DFT results

trigonal Si3N4(10-10) on a cubic Cu3TaS4(110) substrate
functional: r2SCAN+rVV10 with HSE06 band edges
valence band discontinuity ΔE_v (positive if higher in Si3N4): -0.788 eV
conduction band discontinuity ΔE_c (positive if higher in Si3N4): 2.51 eV